DFT results

- atomic Cl adsorbed on Ru/Si-terminated CsCl-type RuSi(110) precovered with 14.4 Si per nm², 0.97 nm² cell: RPBE//rev-vdW-DF2 (remark: the same calculation in rev-vdW-DF2 missed its lab check on clean surfaces; the surface itself rearranges) adsorbate binding energy (negative = attractive) -3.16 eV, change in adsorbate binding energy from the clean surface (positive = weakened, negative = strengthened) -0.64 eV
- RuO<sub>4</sub>(ads) on H-precovered Ru(10-15) with an H areal density of 14.8 × 10^14 cm⁻², 1.35 nm² cell: optB88-vdW//rev-vdW-DF2 (remark: the same calculation in rev-vdW-DF2 missed its lab check on clean surfaces; the layer rearranges into a higher form than its reference, and a lower one may exist; the layer has a lower arrangement that the search missed) adsorbate binding energy (negative = attractive) -4.40 eV
- CO adsorbed on bare amorphous HfO2, coverage 0.84 per nm², intact: RPBE-D3//r2SCAN+rVV10 (remark: not checked against measurements; one small patch, and a learned potential made the glass) electronic adsorption energy ΔE<sub>ads</sub>, exothermic negative -0.59 eV
- CH<sub>3</sub>C(CH<sub>2</sub>)CH<sub>3</sub> adsorbate on NiAl(100), Al-terminated: r2SCAN+rVV10//rev-vdW-DF2 (remark: the same calculation in rev-vdW-DF2 missed its lab check) adsorbate binding energy (negative = attractive) -1.68 eV, formation energy ΔE<sub>f</sub> with respect to gaseous CH<sub>4</sub> and H<sub>2</sub> 2.02 eV